{"formula": "a-GaZnO (Ga:Zn = 5:1)", "case": "O atom (neighbours Ga at 1.81 Å (which has 4 O), Ga at 1.90 Å (3 O), Zn at 1.96 Å (4 O); 3.1 Å from the defect) at an O vacancy (charge 0; the missing O was bonded to 3 Ga; nearest metals Ga at 1.5 Å, Ga at 1.5 Å, Ga at 2.4 Å, Ga at 2.9 Å and Ga at 3.3 Å), 1 eV broadening, energy scale calibrated to ZnO's measured peak", "xc": "r2SCAN with half a core hole", "remark": "such values missed their lab check; a learned potential made the glass", "onset of the O K-edge absorption (where the cross-section reaches 0.25 Mb) [eV]": 532.45, "centroid of the O K-edge absorption (over 528 to 548 eV) [eV]": 539.11, "peak energy of the O K-edge absorption (1st of 3 peaks) [eV]": 535.5, "peak energy of the O K-edge absorption (2nd of 3 peaks) [eV]": 538.9, "peak energy of the O K-edge absorption (3rd of 3 peaks) [eV]": 546.9}
{"formula": "hydroxylated Al2O3(0001) (α phase) with 5.1 terminal OH and 5.1 bridging OH per square nanometre", "case": "reaction O-H* + SiH(NMe2)3 → O-SiH(NMe2)2* + HNMe2 (first ligand exchange), 1.37 nm² cell", "xc": "ωB97M-V//r2SCAN+rVV10", "remark": "not checked against measurements", "adsorption energy before reaction (negative if bound) [eV]": -1.07, "reaction energy (from the separated reactants to the separated products) [eV]": -1.15, "reaction energy (from the separated reactants to the separated products, at the best site found) [eV]": -1.26, "reaction energy (from the separated reactants to the adsorbed products, before desorption) [eV]": -1.59, "desorption energy of the gaseous product [eV]": 0.44}
{"formula": "Mo", "sg": "Im-3m", "case": "random substitution of molybdenum by germanium, 12.0 per 100 lattice sites", "xc": "PBEsol", "typical distance from Ge to the nearest Ge [Å]": 3.05, "typical distance from Ge to the nearest Mo [Å]": 2.67, "typical distance from Mo to the nearest Mo [Å]": 2.66}
{"formula": "OH-terminated α-cristobalite SiO2(101) with 4.9 single Si-OH groups per nm²", "case": "band of the Si-O stretch of OH bonded to Si (mixed with the motion of the slab's own bonds; the lower in wavenumber of 2 such; one mode per cell) at the reacting site before the step O-HfCl3* + HCOOH → O-HfCl2(O2CH)* + HCl (earlier: HfCl4 binds at O-H and loses Cl as HCl), 1.6 nm² cell", "xc": "rev-vdW-DF2", "mean length of the stretching bonds [Å]": 1.647}
{"formula": "entrance-channel complex of the gas-phase ScCl2I + HI → ScClI2 + HCl protolysis", "case": "singlet", "xc": "ωB97X-D3(BJ)", "H-Cl distance (bond that the reaction forms) [Å]": 4.17, "H-Cl Mayer bond order (bond that the reaction forms)": 0.00}
{"formula": "proton-transfer transition state of the gas-phase ligand exchange Al(C2H5)3 + CH3C(O)OH → Al(CH3C(O)O)(C2H5)2 + C2H6", "case": "singlet path", "xc": "ωB97X-D3(BJ)", "H-C distance (forming bond) [Å]": 1.50, "H-C Mayer bond order (forming bond)": 0.33}
{"formula": "SiO2-covered Si(111)", "case": "Si atom (bonded to 4 Si at 2.36 to 2.53 Å; 4.2 Å from the defect's centre; 7.1 Å into the Si from the interface) at interstitial H (charge -1; 8.5 Å into the Si from the interface) in a stack", "xc": "PBEsol ΔSCF on HSE06 geometries", "remark": "atoms' shifts narrowly missed their lab check; one small model of the interface; the frozen core made Si's shifts 12% too large in test molecules", "core-level Si 2p binding-energy shift (relative to the same atom without the defect) [eV]": -0.67, "initial-state part of the Si 2p shift (relative to the same atom without the defect) [eV]": -0.58, "final-state (screening) part of the Si 2p shift (relative to the same atom without the defect) [eV]": -0.09}
{"formula": "bixbyite In2O3", "sg": "Ia-3", "case": "Mg-N pair (Mg(In)–N(O)), charge +1, C1 symmetry, local vibrational mode: the highest of 2, mainly a stretch of O-N", "xc": "r2SCAN", "share of the mode's kinetic energy (on the defect's N)": 0.56, "share of the mode's kinetic energy (on an O 1.38 Å from the defect's N)": 0.44, "angle of the motion from a ⟨110⟩ direction (for the defect's N) [degrees]": 8}
{"formula": "a-InZnO (In:Zn = 1:3)", "case": "Zn atom (bonded to 4 O; 3.81 Å from the defect) at an O vacancy holding one H (charge +1; as H on metal; the missing O was bonded to 1 In and 3 Zn; nearest metals In at 1.8 Å, Zn at 2.1 Å, Zn at 2.2 Å, Zn at 2.2 Å and In at 3.3 Å)", "xc": "r2SCAN", "remark": "such values missed their lab check; a learned potential made the glass", "quadrupole coupling C_Q of ⁶⁷Zn [MHz]": -15.5, "field-gradient asymmetry η": 0.34}
{"formula": "non-crystalline Na2Si2O5", "case": "reaction Na-O + NH3 → Na-NH2 + H-O of one molecule with one Na-O bond, at one 2.27 Å bond picked for a low transition state, with the attacked Na bonded to 4 O, and the leaving O to 1 Si and 3 Na at angles of 88°, 120° and 139° to the bond", "xc": "r2SCAN+rVV10", "remark": "this method missed its lab check on reaction energies; a learned potential made the glass; other bonds change too; the search is unsure in glasses with a metal; includes a lasting rearrangement of the glass", "free energy of reaction (each gas at 1 bar, 25 °C) [eV]": 0.66, "free energy of reaction (each gas at 1 bar, 400 °C) [eV]": 1.26, "free energy of reaction (each gas at 1 bar, 900 °C) [eV]": 2.01}
{"formula": "gas-phase dissociative electron attachment e⁻ + YCl2(NEt2) → YCl(NEt2) + Cl⁻", "xc": "CCSD(T)//ωB97X-D3(BJ)", "remark": "not checked against measurements", "thermochemical threshold energy at 0 K [eV]": 1.86}
{"formula": "second intermediate in the aqueous cleavage of the Si-O bond of SiF3-OAl(OH)3⁻ (a cluster model of a silicate of Al) by HF", "case": "3 further explicit waters, etchant at 1 mol/L, associative path; at this point: adduct", "xc": "ωB97M-V/SMD//B3LYP-D4", "Si-O Wiberg bond order (bond to the leaving group)": 0.60, "intrinsic atomic orbital charge on the central Si [e]": 2.07, "intrinsic atomic orbital charge on the leaving O [e]": -0.88}
{"formula": "saddle point for the gas-phase W(CH3)6 + H → W(CH2)(CH3)5 + H2 abstraction reaction", "case": "doublet path", "xc": "ωB97X-D3(BJ)", "C-H distance (breaking bond) [Å]": 1.33, "C-H Mayer bond order (breaking bond)": 0.49, "H-H distance (forming bond) [Å]": 0.97, "H-H Mayer bond order (forming bond)": 0.43}
{"formula": "wurtzite ZnO", "sg": "P63mc", "case": "K on Zn's site, charge 0, spin 1/2, about Cs symmetry, nucleus: Zn with 4 O at 1.95 to 1.98 Å, 3.32 Å from the atom with the most spin", "xc": "r2SCAN on HSE06 geometries", "quadrupole coupling eQVzz/h of ⁶⁷Zn [MHz]": -2.18, "net spin on the atom (in its Voronoi cell) [electrons]": 0.002}
{"formula": "SnS-type Janus monolayer SnSiSe2 having Si–Se atoms on the top face and Sn–Se atoms on the bottom face", "case": "in a form with no polar shift, on the polar form's lattice", "xc": "r2SCAN+rVV10", "remark": "not checked against measurements; the gap closes away from the polar form, so it's sensitive to the k-mesh", "energy relative to the polar form [meV per 4-atom cell]": 711.90}
{"formula": "hydrogen-modified monolayer MoS2 with 1.4 H per nm²", "case": "recoil ejection of SH from the surface, kick along the outward normal to the group SH as a whole, which has 3 S-Mo bonds to the surface and whose S lies 1.06 Å below the highest atom, 1.40 nm² cell at 0 K, one trajectory after a recoil of 3.371 eV", "xc": "r2SCAN molecular dynamics", "gain in potential energy (at 13.64 fs) [eV]": 0.83, "gain in potential energy (at 26.84 fs) [eV]": 1.54, "gain in potential energy (at 46.64 fs) [eV]": 2.12, "gain in potential energy (at 71.46 fs) [eV]": 2.60, "gain in potential energy (at 106.66 fs) [eV]": 2.77}
{"formula": "cubic O3Y2", "case": "Ge-N pair (Ge(Y)–N(O)), charge -2, on the Y site with 6 O at 2.28 Å, atom: Ge with 1 N at 1.86 Å and 2 O at 2.23 to 2.40 Å, part of the defect", "xc": "HSE06 ΔSCF on r2SCAN geometries", "remark": "such values missed their lab check", "core-level Ge 2p binding-energy shift (relative to Ge on Y's site at charge +1) [eV]": -2.71}
{"formula": "the reaction HCOOH* → HCOO* + H* on Ir(111) precovered with 1.9 hfac per nm²", "case": "1.61 nm² cell, hfac: hexafluoroacetylacetonate", "xc": "optB88-vdW//rev-vdW-DF2", "remark": "the same calculation in rev-vdW-DF2 missed its lab check on clean surfaces' barriers; any barrier to entering the layer is left out", "energy of the transition state relative to the gas-phase reactant [eV]": -0.38}
{"formula": "BN", "sg": "F-43m", "case": "Si-vacancy pair (Si(B)–V(B)), charge -2, atom: N with 2 B at 1.46 Å and 1 Si at 1.61 Å, 1.6 Å from the defect", "xc": "HSE06 ΔSCF on r2SCAN geometries", "remark": "such values missed their lab check", "core-level N 1s binding-energy shift (relative to the perfect crystal) [eV]": -3.18}
{"formula": "bare 2×2 adatom–rest-atom reconstructed (111) face of Si", "case": "N atom (bonded to 2 H and C) of intact adsorbed aniline, coverage 0.65 per nm²", "xc": "PBEsol ΔSCF on r2SCAN+rVV10 geometries", "remark": "not checked against measurements; the real surface's full reconstruction is left out", "core-level N 1s binding-energy shift (relative to N bonded to 2 H and C in gaseous aniline) [eV]": -1.11}
{"formula": "reactant complex of the gas-phase abstraction Zr(N(CH3)2)4 + OH → Zr(CH3NCH2)(N(CH3)2)3 + H2O", "case": "doublet", "xc": "PBE0-D3(BJ)//ωB97X-D3(BJ)", "remark": "not checked against measurements", "enthalpy at 298 K relative to the separated reactants [kJ/mol]": -231.1}
{"formula": "a-InZnO (In:Zn = 1:1)", "case": "O atom (bonded to 2 In and 2 Zn; 2.82 Å from the defect) at interstitial H (charge -1; as H on metal; nearest metals Zn at 1.7 Å, Zn at 1.8 Å, Zn at 2.8 Å, Zn at 3.1 Å and In at 3.5 Å)", "xc": "r2SCAN", "remark": "not checked against measurements; a learned potential made the glass; usually not the lowest form at this charge; without the cell's charged background, about 0.2 eV higher per unit of positive charge; with the core hole its sign may differ", "initial-state O 1s binding-energy shift (relative to its element's mean in the defect-free film) [eV]": 0.27, "initial-state O 1s binding-energy shift (relative to the same atom without the defect) [eV]": -0.14}
{"formula": "a-InZnO (In:Zn = 1:2)", "case": "O atom (bonded to 1 In and 3 Zn; 2.65 Å from the defect) at an O vacancy holding one H (charge -1; as H on metal; the missing O was bonded to 5 Zn; nearest metals Zn at 1.8 Å, Zn at 1.9 Å, Zn at 2.1 Å, Zn at 2.2 Å and Zn at 2.3 Å)", "xc": "LAK on r2SCAN geometries", "remark": "such values missed their lab check; a learned potential made the glass; it may ionize in a larger cell; metals trap two of the electrons, and in HSE06 such forms are almost never as stable as charge +1", "quadrupole coupling C_Q of ¹⁷O [MHz]": 1.84}
{"formula": "In2O3:Re (Ia-3, [Re] = 9.5×10²⁰ cm⁻³, 3.12% of In sites)", "case": "periodic array of neutral dopants, site beside 6 O, at the undoped r2SCAN lattice, site symmetry -3", "xc": "r2SCAN", "remark": "not checked against measurements", "change from spin-orbit coupling in the Fermi level's depth in the band (undoped host with as many electrons in rigid bands) [eV]": -0.001}